Within r²SCAN molecular dynamics, one impact of a neutral 35 eV Ar atom on chlorine-terminated Si0.5Ge0.5 (100) in the 2×1 reconstruction with singly capped dimer atoms (along the surface normal, aimed 0.1 Å off the outermost atom (Cl), line of flight 0.10 Å from Cl located 2.0 Å above the top and 0.75 Å from Ge at the top, substrate at 0 K, depths positive below the host's highest atom, negative above) (remark: one trajectory, not a mean) is found to have a ΔE_pot(t = 1 fs) of -0.01 eV, a ΔE_pot(t = 6 fs) of 0.07 eV, a ΔE_pot(t = 11 fs) of 1.05 eV, a ΔE_pot(t = 16.2 fs) of 7.21 eV, a ΔE_pot(t = 21.4 fs) of 18.79 eV and a ΔE_pot(t = 25.9 fs) of 16.27 eV. Within GGA-PBEsol, antipolar orthorhombic (Pbca) ZrO2 with Ce on 12.5% of the cation sites (clamped to the polar phase's (111) plane at +2% biaxial strain, in its own lowest orientation, one quasi-random Zr28Ce4O64 cell) (remark: not checked against measurements) is found to have a shortest lattice parameter of the pseudocubic cell of 5.135 Å, a median of the three pseudocubic lattice parameters of 5.163 Å and a longest pseudocubic axis of 5.323 Å. the reaction HI* → H* + I* on Ru(0001) precovered with 1.3 dmbd per nm² (1.59 nm² cell, dmbd: 2,3-dimethylbutadiene) was studied in harmonic transition-state theory on rev-vdW-DF2 (remark: this method missed its lab check on clean surfaces' barriers), where its log10 of the forward rate constant in s⁻¹ at 200 °C equals 11.5, its log10 of the forward rate constant in s⁻¹ at 300 °C equals 11.7, its log10 of the forward rate constant in s⁻¹ at 400 °C equals 11.9 and its lg(k_rev/s⁻¹) at 300 °C, site-normalised, unit coverages equals -7.9. A surface Hf atom (bonded to 5 O, and to F of the adsorbate; 4.0 Å below the adsorbate-free surface's top heavy atom) beside reacted XeF2 (split into Xe (with no bond to the surface) and 2 × F (on Hf)) on non-crystalline HfO2 carrying 6.7 fluorine atoms per nm² of surface (coverage 0.84 × 10¹⁴ cm⁻²) was studied in r²SCAN ΔSCF on r²SCAN+rVV10 geometries (remark: its lab check passed, but had no case like this; one small patch, and a learned potential made the glass; the surface is metastable, as it has a lower form; other products may be lower; less sure for a transition metal in a compound), where its Hf 4f7/2 core-level shift with respect to the substrate line equals 0.42 eV, its Hf 4f7/2 initial-state shift vs. the substrate line equals 0.29 eV and its final-state component of the Hf 4f7/2 CLS (referenced to the substrate line) equals 0.13 eV.